First-principles data

We ran r2SCAN+rVV10 on the (100) face of Ba₆HORb₂Sb₅ in I4/mcm and found that its specific surface energy is 0.51 J m⁻².

When the (100) face of O₂₄Pb₈SnTi₃Zr₄ in I4mm is calculated with r²SCAN, the specific surface energy is 0.85 J m⁻².

We ran r²SCAN on the (0001) face of OsRu₃ in P6₃/mmc and found that its specific surface energy is 2.91 J m⁻².

When the (221) face of BCuSSe in Cc is calculated with r²SCAN, the specific surface energy is 0.41 J m⁻².

When the (112) face of Ca₁₅Ge₁₆N₃₂Sr in I4̄ is calculated with r²SCAN (remark: may be polar), the specific surface energy is 1.84 J m⁻².

When the (202̄1) face of O₉RaSi₄ in P321 is calculated with r²SCAN (remark: perhaps lowered by a distortion), the specific surface energy is 1.33 J m⁻².

When the (0001) face of CSbSc₂ in P6₃/mmc is calculated with r²SCAN, the specific surface energy is 1.53 J m⁻².

We ran r²SCAN on the (011̄5) face of GaGeO₂ in R3̄m and found that its specific surface energy is 0.67 J m⁻².

When the (021) face of CaIrO3-type Fe₂O₃ is calculated with r2SCAN+U+rVV10, the specific surface energy is 1.45 J m⁻². As measured, Fe2O3 (R-3c) has a mean surface energy of 1.35 J/m² (300 K).

When the (110) face of Bi₂O₆W in Aea2 is calculated with r²SCAN, the specific surface energy is 0.65 J m⁻².

We ran r2SCAN+rVV10 on the (100) face of Lu₂MgSe₄ in Fd3̄m and found that its specific surface energy is 0.71 J m⁻².

We ran r2SCAN+rVV10 on the (010) face of MgS₃Zn₂ in Cc and found that its specific surface energy is 0.71 J m⁻².

When the (101) face of Be₂MgTe₃ in Cc is calculated with r2SCAN+rVV10, the specific surface energy is 0.48 J m⁻².

When the (0001) face of CsPrSe₂ in R3̄m is calculated with r2SCAN+rVV10, the specific surface energy is 0.49 J m⁻².

When the (331) surface of Ni2HfGa in Fm-3m (no spin) is calculated with r2SCAN+rVV10, the specific surface energy is 2.32 J m⁻².

We ran r²SCAN on the (11̄0) face of Bi₄Cu₃LiO₃₂W₈ in P1̄ and found that its specific surface energy is 0.58 J m⁻².

We ran r²SCAN on the (101̄) face of Ga₁₅NbO₃₂Sn₈ in P1 and found that its specific surface energy is 0.71 J m⁻².

When the (001) face of AlCuHg₂S₄ in I4̄2m is calculated with r2SCAN+rVV10, the specific surface energy is 0.45 J m⁻².

We ran r²SCAN on the (116) surface of Mn5Ga2Al in I4/mmm and found that its specific surface energy is 1.53 J m⁻².

When the (010) face of AsS₂Te in P1 is calculated with r²SCAN, the specific surface energy is 0.04 J m⁻².

We ran r2SCAN+U+rVV10 on the (201) surface of CuNi3O4 in Cmmm and found that its specific surface energy is 1.38 J m⁻².

When the (101) face of Si₃Y in I4/mmm is calculated with r²SCAN, the specific surface energy is 0.89 J m⁻².

We ran r²SCAN on the (103̄) face of O₆Sc₃Y in P2₁/m and found that its specific surface energy is 1.45 J m⁻².

We ran r2SCAN+rVV10 on the (104) face of CsI₅ in Cmcm and found that its specific surface energy is 0.17 J m⁻².